Calculations on Sc6S5 (space group C2/m) with r²SCAN yield an atomic volume of 18.7 Å³/atom. With r2SCAN+rVV10, we obtain for monoclinic Cu2Al2Te3Se (space group C2, monoclinic) an atomic volume of 25.6 Å³/atom. With HSE06+D3, we obtain for monoclinic YSb15Br48 (space group Cm, monoclinic) an atomic volume of 31.4 Å³/atom. With r2SCAN+rVV10, we obtain for KCuTiTe3 (space group Cmcm) an atomic volume of 27.3 Å³/atom. With r2SCANh, we obtain for cubic Mg15CdC8 (space group F-43m, cubic) an atomic volume of 13.4 Å³/atom. Calculations on In2AsTe3 (space group Immm) with r2SCAN+rVV10 yield an atomic volume of 28.3 Å³/atom. Calculations on K2Cu2ZrS4 (space group C2/m) with r²SCAN yield an atomic volume of 20.7 Å³/atom. With r²SCAN, we obtain for rhombohedral Zr2C (space group R-3m, rhombohedral) an atomic volume of 17.3 Å³/atom. Calculations on Zr5In4Al (space group P4/mmm) with r2SCAN+rVV10 yield an atomic volume of 21.2 Å³/atom. Calculations on Ca4NiGa3 (space group Pmm2) with r2SCAN+rVV10 yield an atomic volume of 24.8 Å³/atom. With r²SCAN, we obtain for monoclinic Ca6Pt5 (space group C2/m, monoclinic) an atomic volume of 24.7 Å³/atom. With r2SCANh, we obtain for Ba8Sr8Ti15SnO48 (space group Imm2) an atomic volume of 12.4 Å³/atom.